Simulation summary

| Compound | Symmetry | Case | Theory | Energy of occupied surface states above the valence band maximum [eV] | Scalar surface stress ½ Tr f (positive if tensile) [N/m] |
|---|---|---|---|---|---|
| Ba5B4O10F2(10-1) surface | No. 15 | Ba termination above O | r2SCAN | 0.24 | 0.0 |